First-principles data

According to r2SCAN meta-GGA, Cu2Pd8Ge (No. 12) has a nearest-neighbour Pd–Cu distance of 2.53 Å and a nearest-neighbour Pd–Ge distance of 2.55 Å.
According to r2SCAN+U, PuAg2Cl6 (No. 136) has a saturation magnetization of 0.19 T.
At the r2SCAN meta-GGA level, InLa2Ca (No. 123) shows a nearest-neighbour Ca–La distance of 3.60 Å and a nearest-neighbour La–In distance of 3.60 Å.
At the r2SCAN meta-GGA level, Pb2InAuCa4 (No. 166) shows an imaginary part of the interband dielectric function at 0.5 eV of 123, an imaginary part of the interband dielectric function at 0.75 eV of 84, an imaginary part of the interband dielectric function at 1 eV of 70, an imaginary part of the interband dielectric function at 1.25 eV of 33, an imaginary part of the interband dielectric function at 1.5 eV of 22 and an imaginary part of the interband dielectric function at 2 eV of 9.7.